1. (11-20)-oriented LiBC surface (space group P6_3/mmc), thickness t = 6.9 Å: revTPSS electron affinity (EA) 3.3 eV
2. Mo5Si3 (molybdenum silicide) (space group C2/c), Mg_{Mo} defect (15-fold site), substitution level 1/20: rev-vdW-DF2 average DOS within approximately ±0.4 eV of the Fermi level 0.611 states/eV per atom
3. Sr2MgS3 (space group P-3m1): r²SCAN direction-averaged hole mass m_h (harmonic mean) 0.557 mₑ
4. CsZnCdBO3Cl2 (space group R3): PBEsol speed of sound (shear waves, polycrystal) 1.761 km/s, Debye temperature from elastic wave velocities 203.1 K, direction-averaged hole mass m_h (harmonic mean) 2.347 mₑ
5. Cs2InCrI6 (space group Fm-3m), (110) surface, 12.5 Å film: HSE06 (remark: not the ground state) net magnetization 0.3 μB/atom
6. HfTaS2Se2 (space group C2/m), P_{S} defect, substitution level 1/12: r2SCAN+D3(BJ) ΔE_sub 1.5 eV
7. Ti2C (titanium carbide) (space group I4_1/amd), Au_{Ti} defect, substitution level 1/16: PBEsol average DOS within approximately ±0.4 eV of the Fermi level 0.674 states/eV per atom
8. In3BN4 (space group P-43m), neutral V_{In} defect, 64-atom supercell, elemental reference states: r2SCAN-L (remark: doubtful: it includes the strain energy of another functional's geometry) formation enthalpy 4.5 eV
9. PdIn intermetallic (space group P6/mmm): HSE12s average DOS within approximately ±0.4 eV of the Fermi level 0.358 states/eV per atom
10. HfTi5Ga6 intermetallic (space group Immm), neutral V_{Ti} defect (site 1 of 3), 36-atom supercell, elemental reference states: PBEsol formation enthalpy 1.9 eV
11. LaY4In5 (space group P4/mmm), Sc substituting for Y (site 1 of 2), 1 in 16: r²SCAN cell length a 3.759 Å, unit cell dimension c 19.18 Å, average bond length at the dopant site (8 nearest neighbors) 3.135 Å, change in cell volume per atom -0.820 %
12. LaTl5Te4 (lanthanum thallium telluride) (space group C2/m), (010)-oriented surface, thickness t = 6.9 Å: r²SCAN surface energy γ 0.3 J/m^2
13. LaSn intermetallic (space group P2_1/m): r²SCAN average DOS within approximately ±0.4 eV of the Fermi level 0.727 states/eV per atom, Hill shear modulus 32.96 GPa, Hill Young's modulus E_H 83.44 GPa, polycrystalline Poisson's ratio ν (Hill average) 0.266, polycrystalline P-wave velocity 3.949 km/s, speed of sound (shear waves, polycrystal) 2.230 km/s
14. AlAsSe3 (space group C2/m): r2SCAN+D3(BJ) cell length a 17.16 Å, b-axis lattice constant 3.516 Å, unit cell dimension c 10.08 Å
15. Pd2Ge (palladium germanide) (space group I4/mmm): r2SCAN+SOC average DOS within approximately ±0.4 eV of the Fermi level 0.347 states/eV per atom
16. Sc6RhAs2 (space group P-62m): r²SCAN formation energy per atom -1.0 eV atom⁻¹
17. MgPtTe (magnesium platinum telluride) (space group F-43m): WC average DOS within approximately ±0.4 eV of the Fermi level 0.181 states/eV per atom
18. Ir5Co4 intermetallic (space group I4/mmm), (110)-oriented surface, thickness t = 11.0 Å: optB88-vdW (remark: not the ground state) net magnetization 0.7 μB/atom
19. CaMnIn5 intermetallic (space group P4/mmm): LDA average DOS within approximately ±0.4 eV of the Fermi level 0.553 states/eV per atom, highest spin magnetic moment among all atomic sites 3.317 μB
20. Sr2Sn intermetallic (space group Pnma), (001)-oriented surface, thickness t = 10.0 Å: HSEsol electron affinity (EA) 2.2 eV
21. Ca3Hf2TiIr3Ga3 (space group Imm2): TM electron effective mass m* 0.95 mₑ
22. Sc4Pt2AuAg intermetallic (space group R-3m), (11-20)-oriented surface, thickness t = 7.0 Å: r2SCAN+SOC vacuum work function 3.6 eV
23. Co2Pt2Cu intermetallic (space group Imm2): PET-OMat-S (machine-learned potential) volume 13 Å³ per atom
24. Ag2S (space group Cmcm), Pt substituting for Ag (6-fold site), 1 in 16: HSE06 computed widest gap in the density of states around E_F 1.527 eV, computed electronic gap between occupied and empty levels 0.000 eV; vs experimental value: undoped Ag2S (P21/c): band gap 1.14 eV